Within optB86b-vdW, a bilayer of α-In2Se3-type In2Te3 (fourfold side down) sliding from AbBcA BaAcB to AbBcA CbBaC stacking (sites lettered from the bottom, anions in capitals) (remark: not checked against measurements; a layer's own planes slip at some shifts, so it may keep its form only by symmetry) is found to have a fixed lattice constant (a = a_monolayer) of 4.336 Å.